Computed values

[r²SCAN+rVV10] PbS in I4/mmm (remark: doubtful: two programs disagree under rev-vdW-DF2): bulk modulus = 61 GPa [experiment: PbS (cubic, Fm-3m): bulk modulus = 62 GPa (293 K, polycrystal average from single-crystal data)]
[DFT (PBEsol)] LuCu3P2 in P-3m1: bulk modulus = 131 GPa